First-principles data

[HSE06] (VO)3(AsO4)2·2H2O [P-1]: calculated least direct gap = 2.79 eV